DFT results

monoclinic TaTi2Cu3O8 (#10), (12-1) facet by DFT (r2SCAN) => surface energy σ 0.70 J/m2